Calculated properties

Calculations on the gas-phase protolysis Ni(EtCp)2 + HCOOH → Ni(EtCp)(HCOO) + EtCpH (EtCpH: 1-ethylcyclopentadiene) with transition-state theory with Eckart tunneling on PBE0-D3(BJ)//ωB97X-D3(BJ) (remark: the same calculation in ωB97M-V missed its lab check on rates) yield a log10 of the rate constant in cm³ molecule⁻¹ s⁻¹ (100 °C, high-pressure limit) of -21.7, a log10 of the rate constant in cm³ molecule⁻¹ s⁻¹ (200 °C, high-pressure limit) of -20.3, a log10 of the rate constant in cm³ molecule⁻¹ s⁻¹ (300 °C, high-pressure limit) of -19.4 and a log10 of the rate constant in cm³ molecule⁻¹ s⁻¹ (400 °C, high-pressure limit) of -18.7.
With transition-state theory with Eckart tunneling on ωB97M-V//ωB97X-D3(BJ), we obtain for the gas-phase reaction CoCp(CO) + Si(OOH)(OSiH3)3 → CoH(OOSi(OSiH3)3)Cp(CO) (second reactant: a molecular model of a hydroperoxide; surface modeled: silica) (remark: not checked against measurements; needs a change of spin, so may be far slower) a log10 of the rate constant in cm³ molecule⁻¹ s⁻¹ (100 °C, singlet path, high-pressure limit) of -27.1, a log10 of the rate constant in cm³ molecule⁻¹ s⁻¹ (200 °C, singlet path, high-pressure limit) of -25.3, a log10 of the rate constant in cm³ molecule⁻¹ s⁻¹ (300 °C, singlet path, high-pressure limit) of -24.0 and a log10 of the rate constant in cm³ molecule⁻¹ s⁻¹ (400 °C, singlet path, high-pressure limit) of -23.1.
With transition-state theory with Eckart tunneling on r2SCAN-D4//ωB97X-D3(BJ), we obtain for the gas-phase protolysis TaF5 + PH3 → Ta(PH2)F4 + HF (remark: the same calculation in ωB97M-V missed its lab check on rates) a log10 of the rate constant in cm³ molecule⁻¹ s⁻¹ (100 °C, high-pressure limit) of -28.8, a log10 of the rate constant in cm³ molecule⁻¹ s⁻¹ (200 °C, high-pressure limit) of -25.5, a log10 of the rate constant in cm³ molecule⁻¹ s⁻¹ (300 °C, high-pressure limit) of -23.3 and a log10 of the rate constant in cm³ molecule⁻¹ s⁻¹ (400 °C, high-pressure limit) of -21.7.
With transition-state theory with Eckart tunneling on CCSD(T)//ωB97X-D3(BJ), we obtain for the gas-phase ligand exchange RuOF4 + SiCl4 → RuOClF3 + SiCl3F (remark: not checked against measurements; its basis overbinds saddles with such heavy atoms, so the barrier is probably too low) a log10 of the rate constant in cm³ molecule⁻¹ s⁻¹ (100 °C, high-pressure limit) of -22.5, a log10 of the rate constant in cm³ molecule⁻¹ s⁻¹ (200 °C, high-pressure limit) of -20.9, a log10 of the rate constant in cm³ molecule⁻¹ s⁻¹ (300 °C, high-pressure limit) of -19.8 and a log10 of the rate constant in cm³ molecule⁻¹ s⁻¹ (400 °C, high-pressure limit) of -19.0.
With transition-state theory with Eckart tunneling on PW6B95-D3(BJ)//ωB97X-D3(BJ), we obtain for the gas-phase ligand exchange Mo(CH3)2F4 + Al(CH3)3 → Mo(CH3)3F3 + Al(CH3)2F (remark: not checked against measurements; a lower saddle may exist; overstated, as the saddle lies below the reactants; the pair may be trapped as a complex) a log10 of the rate constant in cm³ molecule⁻¹ s⁻¹ (100 °C, high-pressure limit) of -11.4, a log10 of the rate constant in cm³ molecule⁻¹ s⁻¹ (200 °C, high-pressure limit) of -12.4, a log10 of the rate constant in cm³ molecule⁻¹ s⁻¹ (300 °C, high-pressure limit) of -12.9 and a log10 of the rate constant in cm³ molecule⁻¹ s⁻¹ (400 °C, high-pressure limit) of -13.3.
With transition-state theory with Eckart tunneling on PW6B95-D3(BJ)//ωB97X-D3(BJ), we obtain for the gas-phase reaction MoOF4 + SiCl(OSiH3)3 → Mo(OSi(OSiH3)3)ClF4 (second reactant: a molecular model of a chloride; surface modeled: silica) (remark: not checked against measurements) a log10 of the rate constant in cm³ molecule⁻¹ s⁻¹ (100 °C, high-pressure limit) of -31.5, a log10 of the rate constant in cm³ molecule⁻¹ s⁻¹ (200 °C, high-pressure limit) of -28.2, a log10 of the rate constant in cm³ molecule⁻¹ s⁻¹ (300 °C, high-pressure limit) of -26.1 and a log10 of the rate constant in cm³ molecule⁻¹ s⁻¹ (400 °C, high-pressure limit) of -24.5.
With transition-state theory with Eckart tunneling on ωB97M-V//ωB97X-D3(BJ), we obtain for the gas-phase reaction of MoI4 with N2H4 giving the oxidative-addition product Mo(NH2)2I4 (remark: this method missed its lab check on rates; a lower saddle may exist; needs a change of spin, so may be far slower; may be far slower at low pressure; a path in another spin may be far faster) a log10 of the rate constant in cm³ molecule⁻¹ s⁻¹ (100 °C, triplet path, high-pressure limit) of -25.8, a log10 of the rate constant in cm³ molecule⁻¹ s⁻¹ (200 °C, triplet path, high-pressure limit) of -23.4, a log10 of the rate constant in cm³ molecule⁻¹ s⁻¹ (300 °C, triplet path, high-pressure limit) of -21.7 and a log10 of the rate constant in cm³ molecule⁻¹ s⁻¹ (400 °C, triplet path, high-pressure limit) of -20.5.
Calculations on gas-phase ligand exchange between WO(CH3)2F2 and Al(CH3)3 to form WO(CH3)3F and Al(CH3)2F with transition-state theory with Eckart tunneling on PBE0-D3(BJ)//ωB97X-D3(BJ) (remark: not checked against measurements; in ωB97M-V at 300 °C it's limited by collisions, so only an upper bound; overstated, as the saddle lies below the reactants) yield a log10 of the rate constant in cm³ molecule⁻¹ s⁻¹ (100 °C, high-pressure limit) of -9.5, a log10 of the rate constant in cm³ molecule⁻¹ s⁻¹ (200 °C, high-pressure limit) of -9.7, a log10 of the rate constant in cm³ molecule⁻¹ s⁻¹ (300 °C, high-pressure limit) of -10.4 and a log10 of the rate constant in cm³ molecule⁻¹ s⁻¹ (400 °C, high-pressure limit) of -11.1.
Calculations on the gas-phase protolysis Co(EtCp)2 + N2H4 → Co(NH2NH)(EtCp) + EtCpH (EtCpH: 1-ethylcyclopentadiene) with transition-state theory with Eckart tunneling on PBE0-D3(BJ)//ωB97X-D3(BJ) (remark: the same calculation in ωB97M-V missed its lab check on rates) yield a log10 of the rate constant in cm³ molecule⁻¹ s⁻¹ (100 °C, high-pressure limit) of -30.2, a log10 of the rate constant in cm³ molecule⁻¹ s⁻¹ (200 °C, high-pressure limit) of -26.9, a log10 of the rate constant in cm³ molecule⁻¹ s⁻¹ (300 °C, high-pressure limit) of -24.8 and a log10 of the rate constant in cm³ molecule⁻¹ s⁻¹ (400 °C, high-pressure limit) of -23.2.
Calculations on the gas-phase abstraction Rh(MeCp)(chd) + OH → Rh(cyclo[CH2CHCHCHCHCH])(MeCp) + H2O (chd: 1,3-cyclohexadiene) with transition-state theory with Eckart tunneling on ωB97M-V//ωB97X-D3(BJ) (remark: not checked against measurements; in ωB97M-V at 300 °C it's limited by collisions, so only an upper bound; part of the path wasn't followed, so the barrier may be higher; overstated, as the saddle lies below the reactants) yield a log10 of the rate constant in cm³ molecule⁻¹ s⁻¹ (100 °C, high-pressure limit) of -9.3, a log10 of the rate constant in cm³ molecule⁻¹ s⁻¹ (200 °C, high-pressure limit) of -9.2, a log10 of the rate constant in cm³ molecule⁻¹ s⁻¹ (300 °C, high-pressure limit) of -9.2 and a log10 of the rate constant in cm³ molecule⁻¹ s⁻¹ (400 °C, high-pressure limit) of -9.3.
With transition-state theory with Eckart tunneling on ωB97M-V//ωB97X-D3(BJ), we obtain for the gas-phase reaction of Ru(CH2CHCH2)2 with CH3CH2I giving the oxidative-addition product Ru(CH2CHCH2)2(C2H5)I (remark: this method missed its lab check on rates; part of the path wasn't followed, so the barrier may be higher; overstated, as the saddle lies below the reactants; may be far slower at low pressure; backside and radical paths weren't searched) a log10 of the rate constant in cm³ molecule⁻¹ s⁻¹ (100 °C, high-pressure limit) of -10.9, a log10 of the rate constant in cm³ molecule⁻¹ s⁻¹ (200 °C, high-pressure limit) of -12.0, a log10 of the rate constant in cm³ molecule⁻¹ s⁻¹ (300 °C, high-pressure limit) of -12.6 and a log10 of the rate constant in cm³ molecule⁻¹ s⁻¹ (400 °C, high-pressure limit) of -13.1.
Calculations on gas-phase ligand exchange between SiBr4 and BCl3 to form SiBr3Cl and BBrCl2 with transition-state theory with Eckart tunneling on PW6B95-D3(BJ)//ωB97X-D3(BJ) (remark: not checked against measurements) yield a log10 of the rate constant in cm³ molecule⁻¹ s⁻¹ (100 °C, high-pressure limit) of -33.9, a log10 of the rate constant in cm³ molecule⁻¹ s⁻¹ (200 °C, high-pressure limit) of -29.8, a log10 of the rate constant in cm³ molecule⁻¹ s⁻¹ (300 °C, high-pressure limit) of -27.1 and a log10 of the rate constant in cm³ molecule⁻¹ s⁻¹ (400 °C, high-pressure limit) of -25.2.
Calculations on the gas-phase silylation Cu(dmap)2 + SiHCl3 → Cu(SiCl3)(dmap) + Hdmap (Hdmap: 1-dimethylamino-2-propanol, dmap: 1-dimethylamino-2-propoxide) with transition-state theory with Eckart tunneling on ωB97M-V//ωB97X-D3(BJ) (remark: not checked against measurements) yield a log10 of the rate constant in cm³ molecule⁻¹ s⁻¹ (100 °C, high-pressure limit) of -19.5, a log10 of the rate constant in cm³ molecule⁻¹ s⁻¹ (200 °C, high-pressure limit) of -18.8, a log10 of the rate constant in cm³ molecule⁻¹ s⁻¹ (300 °C, high-pressure limit) of -18.3 and a log10 of the rate constant in cm³ molecule⁻¹ s⁻¹ (400 °C, high-pressure limit) of -18.0.
Calculations on the reaction of Al(CH3)F2 with HF to form AlF3 and CH4 in the gas phase with transition-state theory with Eckart tunneling on r2SCAN-D4//ωB97X-D3(BJ) (remark: the same calculation in ωB97M-V missed its lab check on rates; overstated, as the saddle lies below the reactants) yield a log10 of the rate constant in cm³ molecule⁻¹ s⁻¹ (100 °C, high-pressure limit) of -9.3, a log10 of the rate constant in cm³ molecule⁻¹ s⁻¹ (200 °C, high-pressure limit) of -9.5, a log10 of the rate constant in cm³ molecule⁻¹ s⁻¹ (300 °C, high-pressure limit) of -9.9 and a log10 of the rate constant in cm³ molecule⁻¹ s⁻¹ (400 °C, high-pressure limit) of -10.3.
With transition-state theory with Eckart tunneling on PBE0-D3(BJ)//ωB97X-D3(BJ), we obtain for the gas-phase abstraction Ir(EtCp)(CO)2 + NH2 → Ir(cyclo[C(CH2CH2)CHCHCHCH])(CO)2 + NH3 (remark: not checked against measurements) a log10 of the rate constant in cm³ molecule⁻¹ s⁻¹ (100 °C, high-pressure limit) of -15.4, a log10 of the rate constant in cm³ molecule⁻¹ s⁻¹ (200 °C, high-pressure limit) of -15.1, a log10 of the rate constant in cm³ molecule⁻¹ s⁻¹ (300 °C, high-pressure limit) of -14.9 and a log10 of the rate constant in cm³ molecule⁻¹ s⁻¹ (400 °C, high-pressure limit) of -14.6.
Calculations on the gas-phase silylation W((CH3)3CN)2(N(CH3)2)2 + Si2H6 → W((CH3)3CN)2(N(CH3)2)(SiH3) + SiH3N(CH3)2 with transition-state theory with Eckart tunneling on r2SCAN-D4//ωB97X-D3(BJ) (remark: not checked against measurements) yield a log10 of the rate constant in cm³ molecule⁻¹ s⁻¹ (100 °C, high-pressure limit) of -28.4, a log10 of the rate constant in cm³ molecule⁻¹ s⁻¹ (200 °C, high-pressure limit) of -25.9, a log10 of the rate constant in cm³ molecule⁻¹ s⁻¹ (300 °C, high-pressure limit) of -24.3 and a log10 of the rate constant in cm³ molecule⁻¹ s⁻¹ (400 °C, high-pressure limit) of -23.1.
With transition-state theory with Eckart tunneling on ωB97M-V//ωB97X-D3(BJ), we obtain for the gas-phase ligand exchange CoCl2 + Al(N(CH3)2)3 → Co(N(CH3)2)Cl + Al(N(CH3)2)2Cl (remark: not checked against measurements; in ωB97M-V at 300 °C it's limited by collisions, so only an upper bound; part of the path wasn't followed, so the barrier may be higher; overstated, as the saddle lies below the reactants; the pair may be trapped as a complex) a log10 of the rate constant in cm³ molecule⁻¹ s⁻¹ (100 °C, high-pressure limit) of -9.6, a log10 of the rate constant in cm³ molecule⁻¹ s⁻¹ (200 °C, high-pressure limit) of -9.5, a log10 of the rate constant in cm³ molecule⁻¹ s⁻¹ (300 °C, high-pressure limit) of -9.5 and a log10 of the rate constant in cm³ molecule⁻¹ s⁻¹ (400 °C, high-pressure limit) of -9.5.
With transition-state theory with Eckart tunneling on r2SCAN-D4//ωB97X-D3(BJ), we obtain for the gas-phase reaction Ru(cyclo[CHCHCHCHN])(EtCp) + SiF(OSiH3)3 → Ru(cyclo[CHCHCHCHN])F + Si(OSiH3)3(cyclo[C(CH2CH3)CHCHCHCH]) (second reactant: a molecular model of a fluoride; surface modeled: silica) (remark: not checked against measurements; in ωB97M-V at 300 °C it's limited by the products' separation, so only an upper bound) a log10 of the rate constant in cm³ molecule⁻¹ s⁻¹ (100 °C, high-pressure limit) of -62.5, a log10 of the rate constant in cm³ molecule⁻¹ s⁻¹ (200 °C, high-pressure limit) of -51.1, a log10 of the rate constant in cm³ molecule⁻¹ s⁻¹ (300 °C, high-pressure limit) of -43.7 and a log10 of the rate constant in cm³ molecule⁻¹ s⁻¹ (400 °C, high-pressure limit) of -38.7.
Calculations on the gas-phase abstraction Cu(dmap)2 + CH3 → Cu(CH3N(CH3)CH2C(CH3)O)(dmap) + CH4 (dmap: 1-dimethylamino-2-propoxide) with transition-state theory with Eckart tunneling on ωB97M-V//ωB97X-D3(BJ) (remark: not checked against measurements; spin-contaminated) yield a log10 of the rate constant in cm³ molecule⁻¹ s⁻¹ (100 °C, high-pressure limit) of -16.4, a log10 of the rate constant in cm³ molecule⁻¹ s⁻¹ (200 °C, high-pressure limit) of -15.8, a log10 of the rate constant in cm³ molecule⁻¹ s⁻¹ (300 °C, high-pressure limit) of -15.3 and a log10 of the rate constant in cm³ molecule⁻¹ s⁻¹ (400 °C, high-pressure limit) of -14.9.
Calculations on the gas-phase ligand exchange Ir(hfac)(CO)2 + SiH3N(CH3)2 → Ir(N(CH3)2)(CO)2 + SiH3OC(CF3)(CHC(CF3)(O)) (hfac: hexafluoroacetylacetonate) with transition-state theory with Eckart tunneling on PW6B95-D3(BJ)//ωB97X-D3(BJ) (remark: not checked against measurements; a far lower saddle may exist) yield a log10 of the rate constant in cm³ molecule⁻¹ s⁻¹ (100 °C, high-pressure limit) of -25.3, a log10 of the rate constant in cm³ molecule⁻¹ s⁻¹ (200 °C, high-pressure limit) of -22.5, a log10 of the rate constant in cm³ molecule⁻¹ s⁻¹ (300 °C, high-pressure limit) of -21.6 and a log10 of the rate constant in cm³ molecule⁻¹ s⁻¹ (400 °C, high-pressure limit) of -20.9.
Calculations on the gas-phase ligand exchange MoH2(EtCp)2 + Zn(C2H5)2 → MoH(C2H5)(EtCp)2 + ZnH(C2H5) with transition-state theory with Eckart tunneling on r2SCAN-D4//ωB97X-D3(BJ) (remark: not checked against measurements) yield a log10 of the rate constant in cm³ molecule⁻¹ s⁻¹ (100 °C, high-pressure limit) of -39.9, a log10 of the rate constant in cm³ molecule⁻¹ s⁻¹ (200 °C, high-pressure limit) of -34.9, a log10 of the rate constant in cm³ molecule⁻¹ s⁻¹ (300 °C, high-pressure limit) of -31.6 and a log10 of the rate constant in cm³ molecule⁻¹ s⁻¹ (400 °C, high-pressure limit) of -29.3.
Calculations on gas-phase ligand exchange between Sn(CH3)4 and SiH2Cl2 to form Sn(CH3)3Cl and SiH2ClCH3 with transition-state theory with Eckart tunneling on CCSD(T)//ωB97X-D3(BJ) (remark: not checked against measurements; part of the path wasn't followed, so the barrier may be higher; its basis overbinds saddles with such heavy atoms, so the barrier is probably too low) yield a log10 of the rate constant in cm³ molecule⁻¹ s⁻¹ (100 °C, high-pressure limit) of -37.7, a log10 of the rate constant in cm³ molecule⁻¹ s⁻¹ (200 °C, high-pressure limit) of -32.9, a log10 of the rate constant in cm³ molecule⁻¹ s⁻¹ (300 °C, high-pressure limit) of -29.8 and a log10 of the rate constant in cm³ molecule⁻¹ s⁻¹ (400 °C, high-pressure limit) of -27.5.
Calculations on gas-phase ligand exchange between RhCl(PF3)2 and SiH2I2 to form RhI(PF3)2 and SiH2ClI with transition-state theory with Eckart tunneling on PW6B95-D3(BJ)//ωB97X-D3(BJ) (remark: not checked against measurements; overstated, as the saddle lies below the reactants) yield a log10 of the rate constant in cm³ molecule⁻¹ s⁻¹ (100 °C, high-pressure limit) of -9.7, a log10 of the rate constant in cm³ molecule⁻¹ s⁻¹ (200 °C, high-pressure limit) of -9.9, a log10 of the rate constant in cm³ molecule⁻¹ s⁻¹ (300 °C, high-pressure limit) of -10.8 and a log10 of the rate constant in cm³ molecule⁻¹ s⁻¹ (400 °C, high-pressure limit) of -11.5.
With transition-state theory with Eckart tunneling on PW6B95-D3(BJ)//ωB97X-D3(BJ), we obtain for the reaction of In(CH3O)2(CH3) with CH3OH to form In(CH3O)3 and CH4 in the gas phase (remark: the same calculation in ωB97M-V missed its lab check on rates) a log10 of the rate constant in cm³ molecule⁻¹ s⁻¹ (100 °C, high-pressure limit) of -25.1, a log10 of the rate constant in cm³ molecule⁻¹ s⁻¹ (200 °C, high-pressure limit) of -23.0, a log10 of the rate constant in cm³ molecule⁻¹ s⁻¹ (300 °C, high-pressure limit) of -21.5 and a log10 of the rate constant in cm³ molecule⁻¹ s⁻¹ (400 °C, high-pressure limit) of -20.5.